First-principles data

B2Al4N5As in P3m1 was studied in HSE (remark: without LO-TO splitting), where its top optical phonon equals 1139 cm⁻¹.